Calculated properties

According to r²SCAN + spin-orbit coupling, 1T-cobalt ditelluride (r2SCAN structure) (remark: without dispersion, so weakly bound layers or chains may lie too far apart) has a ⟨v_F⟩ of 5.87 ×10⁵ m/s. At the DFT-r2SCAN level, AlN with dual cation substitution by Zn (8.33%) and Zr (8.33%) in the layered-hexagonal (h-BN-type) phase, layers held planar (stress-free, one quasi-random Al40Zn4Zr4N48 cell) (remark: not checked against measurements) shows an E − E_wz of 199.1 meV per formula unit. At the r²SCAN-D4//ωB97X-D3(BJ) level, the gas-phase dissociation Al(iPr)Cl2 → AlCl2 + iPr (remark: not checked against measurements) shows a BDE(0 K) of 2.78 eV. At the PBEsol + Boltzmann transport level, YNi2Si2 (space group I4/mmm, no. 139) (remark: the same calculation in r2SCAN missed its lab check) shows an electron-phonon resistivity at 295 K along [100] of 20.6 μΩ cm, a c-axis phonon-limited resistivity at 295 K of 11.5 μΩ cm and a phonon-limited electrical resistivity at 295 K, averaged over directions of 16.3 μΩ cm. At the DFT-r2SCAN level, (B, Gd)-codoped w-AlN with B on 12.5% and Gd on 12.5% of cation sites (stress-free, one quasi-random Al36B6Gd6N48 cell, single domain) (remark: not checked against measurements) shows an e33 piezoelectric coefficient of 1.53 C m⁻², an e31 piezoelectric coefficient of -0.55 C m⁻², an e15 piezoelectric coefficient of -0.43 C m⁻² and a substrate-clamped piezoelectric coefficient (e31,f) of -1.17 C m⁻². According to ωB97M-V//ωB97X-D3(BJ), the gas-phase ligand exchange via proton transfer Zn(C2H5)2 + HN(CH3)2 → Zn(N(CH3)2)(C2H5) + C2H6 (remark: this method missed its lab check on activation energies) has a ΔH‡ (298 K, singlet path, vs. separated reactants) of 92.2 kJ mol⁻¹. According to transition-state theory on optB88-vdW//r²SCAN+rVV10, the reaction O-H* + MoO2Cl2 → O-MoO2Cl* + HCl at a full inhibitor layer of CF3COOH (bound by CF3COOH + OH* → C2O2F3* + H2O; 3.6 per nm²) on amorphous Al2O3 surface bearing 7.2 OH groups per nm² (1.11 nm² cell, gas at 10 Pa) (remark: not checked against measurements; an unconfirmed saddle; one patch of a glass that a learned potential made; other bonds change too; the slab has a lower form; with estimated vibrations) has a log₁₀ of the net reaction rate per surface site (s⁻¹) at 250 °C, side reactions ignored of -6.8, a log₁₀ of the net reaction rate per surface site (s⁻¹) at 400 °C, side reactions ignored of -5.5 and a log₁₀ of the net reaction rate per surface site (s⁻¹) at 550 °C, side reactions ignored of -4.5. At the transition-state theory on RPBE with r²SCAN+rVV10's prefactor level, an individual W ad-atom on W(110) whose topmost layer has one in four atoms replaced by Si (remark: not checked against measurements; the added element's arrangement is assumed) shows a per-path rate constant for hopping in the lowest-barrier direction at 25 °C of 2.6e-10 s⁻¹, a per-path rate constant for hopping in the lowest-barrier direction at 100 °C of 7.3e-06 s⁻¹, a per-path rate constant for hopping in the lowest-barrier direction at 250 °C of 0.86 s⁻¹ and a per-path rate constant for hopping in the lowest-barrier direction at 400 °C of 550 s⁻¹. According to DD-RSH-CAM + a hydrogenic model with r²SCAN's band mass, Zr on In's site in ZnInGaO4 (space group R3m) (remark: less sure for a partly filled d or f shell; the host's gap may be too wide; this method missed its lab check) has a transition level ε(0/+1) measured from the VBM of 4.44 eV and a donor ionization energy (0/+1) of 0.03 eV. According to HSE06//r²SCAN+rVV10, the removal of one surface atom as H2O(g) on F-terminated bixbyite In2O3(111) (fluorinated, 3.4 bridging F nm⁻²) with an additional 1.1 HF nm⁻² adsorbed (1.78 nm² cell) (remark: not checked against measurements; a rebuilt layer, which a real surface needn't reach; an upper bound) has a ΔE_removal at the most favorable site found, with any ligands drawn from the surface of 1.23 eV. At the ωB97M-V//ωB97X-D3(BJ) level, the gas-phase dissociation Ti(NH2)2(NMe2)2⁺ → Ti(NH2)(NMe2)2 + NH2⁺ (remark: not checked against measurements) shows a reaction energy for dissociation at 0 K of 7.78 eV. According to transition-state theory on r²SCAN+rVV10, the reaction P-O + H2 → P-H + H-O of one molecule with one P-O bond in borophosphosilicate glass with three B and two P to 14 Si (modelled as Si28B6P4O75) (at one 1.56 Å bond picked as typical, with the attacked P bonded to 4 O, and the leaving O to 1 P and 1 Si at an angle of 143° to the bond) (remark: not checked against measurements; the glass is a bond-switching model; other bonds change too; may be several orders of magnitude too high; the highest of 2 saddles; the H passes by way of another atom; a higher saddle may lie on the way; no tunnelling or back reaction) has a log10(k/s⁻¹) at 25 °C, with the molecule already next to the bond of -18.7 and a log₁₀ of the pseudo-first-order rate constant per bond in s⁻¹, in equilibrium with gas at 1 bar and 25 °C of -30.9. At the HISS level, a single N-for-O substitution in an amorphous oxide with cation composition In:Ga:Zn = 2:1:1 (at an O site originally bonded to Ga at 1.79 Å, Zn at 1.93 Å, In at 2.08 Å) (remark: a learned potential made the glass; not checked against measurements, and a related check on crystals missed; a single hole may be bound too weakly; one site in one model) shows a donor ionization energy (0/+1) of 1.18 eV, a transition level ε(-1/0) measured down from the CBM of 0.14 eV, a transition level ε(0/+1) measured from the VBM of 2.07 eV and an acceptor ionization energy (-1/0) of 3.11 eV. According to ωB97M-V//ωB97X-D3(BJ), the reaction RuBr(CO)4(g) + e⁻ → RuBr(CO)3(g) + CO⁺(g) + 2e⁻ (remark: not checked against measurements) has a 0 K thermochemical limit for the reaction of 15.13 eV. According to B3LYP-D4/C-PCM, the first intermediate in the aqueous cleavage of the Si-O bond of SiF3-OSO2OH (a cluster model of SiO2 in sulfuric acid) by OH⁻ (3 further explicit waters, etchant at 1 mol/L, associative path; at this point: adduct) has a Si–O distance to the leaving group of 1.675 angstrom. At the HSE06 ΔSCF on r²SCAN geometries level, a vacancy of Al next to a vacancy of N in wurtzite AlN (space group P63mc) (charge -2, atom: Al with 4 N at 1.78 to 1.92 Å, 3.1 Å from the defect) (remark: such values missed their lab check, which had only other elements) shows an Al 2p core-level binding energy shift from the defect-free crystal of -1.39 eV. According to DFT-r2SCAN, an O vacancy near the interface in Hf0.5Zr0.5O2/SiO2/Si(001) (2.6 Å into the amorphous SiO2 from interface 3, the second interface of SiO2 with Hf0.5Zr0.5O2, at a site bonded to 1 Hf + 1 Si) (remark: one site in one model; shallow levels aren't counted) has a charge state of lowest formation energy with E_F at the silicon valence band edge of 1 e and a stable charge state at the Si CBM of 0.00 e. At the r²SCAN+rVV10//rev-vdW-DF2 level, the reaction SiI3* → SiI2* + I* on Si-terminated ZrSi2(021) (axes c < a < b) (remark: not checked against measurements) shows a ΔE of reaction with adsorbates at infinite separation of -1.00 eV. According to DFT-HSE06, bismuth on the silicon site (Bi(Si)) in beta-silicon nitride (in its lowest form at each charge) (remark: the supercell may bias an open shell's anisotropy; not checked against measurements) has a formation energy shift per percent of tensile biaxial (001) strain, q = -2, at E_F = E_V of -410 meV/%, a rate of change of the formation energy with uniaxial-stress tensile strain along [100], q = -2, Fermi energy at the valence band edge, lowest value over orientations of -269 meV/% and an upper limit over orientations of the formation energy vs. tensile strain slope, uniaxial stress along [100], charge -2, Fermi energy at the valence band edge of -2 meV/%. At the transition-state theory on HSE06-D3(BJ)//r²SCAN+rVV10 level, the reaction O-[C6H11]* + MoO2Cl2 → O-MoO2Cl* + [C6H11]Cl at a full inhibitor layer of 3-hexyne (bound by hexyne + H* → C6H11*; 2.7 per nm²), less one molecule per cell, on amorphous MoO3 with an OH density of 4.1 nm⁻², as a model of native Mo oxide (1.46 nm² cell, gas at 10 Pa) (remark: not checked against measurements; an unconfirmed saddle; one patch of a glass that a learned potential made; with estimated vibrations) shows a log₁₀ of the net reaction rate per surface site (s⁻¹) at 250 °C, side reactions ignored of -15.5, a log₁₀ of the net reaction rate per surface site (s⁻¹) at 400 °C, side reactions ignored of -12.3 and a log₁₀ of the net reaction rate per surface site (s⁻¹) at 550 °C, side reactions ignored of -10.2. At the PW6B95-D3(BJ)//ωB97X-D3(BJ) level, the reactant complex of the gas-phase protolysis WCl5 + HCOOH → W(HCOO)Cl4 + HCl (doublet) (remark: not checked against measurements; strong spin-orbit coupling is left out) shows a relative enthalpy at 298 K (vs. separated reactants) of -78.2 kJ mol⁻¹. According to r²SCAN+rVV10, adsorbed H2 on clean RuAl(110) (coverage 1.00 per nm², intact) (remark: partly dissociated, with a bond stretched by over 18%) has a shortest bond from adsorbate H to surface Ru of 1.69 angstrom and a largest-magnitude change in H-H bond length on adsorption (signed) of 0.226 angstrom. At the r²SCAN-D4/SMD//B3LYP-D4 level, the Ge-Ge bond-breaking step in germanium etching by aqueous F⁻ (cluster model Ge(OH)3-GeH3) (3 further explicit waters, etchant at 1 mol/L, associative path) (remark: this method missed its lab check; in ωB97M-V/SMD it lies below a neighboring minimum, so is no barrier from that side) shows a first transition-state free energy referenced to the reactants at infinite separation (germanium–fluorine bond formation, 25 °C) of 28.0 kJ mol⁻¹. At the DFT-HSE06 level, magnesium on the aluminum site (Mg(Al)) in rhombohedral LAO (space group R-3c, no. 167) (in its lowest form at each charge) (remark: rough, as the host's stress is far from linear; not checked against measurements) shows a ΔE_f (q = -1, E_F = E_VBM) at a hydrostatic volume change ΔV/V_0 = -1.5% of 137 meV, a ΔE_f (q = -1, E_F = E_VBM) at a hydrostatic volume change ΔV/V_0 = +1.5% of -137 meV, a formation energy at +2% (001) biaxial strain relative to the unstrained crystal, charge state -1, Fermi level at the valence band maximum of -400 meV, a strain-induced shift in formation energy for the lowest-energy defect orientation, uniaxial stress along [100], -1% strain, q = -1, E_F = E_VBM of -48 meV and a strain-induced shift in formation energy for the lowest-energy defect orientation, uniaxial stress along [100], +1% strain, q = -1, E_F = E_VBM of -70 meV.